First-principles data

Calculations on La2ZnGa (P4/mmm) with TM yield a V/N of 25.6 Å3/atom.
With HSE06, we obtain for EuMn2Bi2 (P-3m1) (remark: not the ground state) a formation energy of -0.50 eV atom⁻¹.